Simulation summary

Crystal & Symmetry & Method & Remark & Density of states N(E) averaged over approximately EF ± 0.2 eV [states/eV per atom] \\
\hline
Ga2AlPSb2 & P3m1 & vdW-DF3-opt2 & - & 0.049 \\
Hf2MoAl3 & R-3m & rMS-RPBEl & - & 0.662 \\
RuGe2 & C2/m & DFT-r2SCAN & - & 0.184 \\
CsRbAuF6 & Cm & DFT-HSE06 & doubtful: the average over energy may be far from the value at the Fermi level itself, and can even change the other way & 0.575 \\